DFT results

## InRuZr<sub>6</sub> [No. 148], neutral V<sub>Ru</sub>, 32-atom supercell, elemental reference states
HSE results
remark: doubtful: it includes the strain energy of another functional's geometry
defect formation enthalpy ΔH<sub>f</sub>: 3.04 eV